Calculations on BeSiO3 [Ibca, #73] with r²SCAN yield a formation energy of -2.97 eV per atom.